First-principles data

- amorphous SiO2 with 4.1 OH groups/nm², Si atom (in a molecule with no bond to the surface; bonded to O and 3 C) of intact adsorbed SiMe3(OMe), coverage 0.69 per nm²: r²SCAN+rVV10 (remark: one small patch, and a learned potential made the glass; the surface is metastable, as it has a lower form) r(Si-O) 1.69 Å, r(Si-C) 1.86 Å, height along the surface normal, measured from the adsorbate-free slab's topmost heavy atom 0.1 Å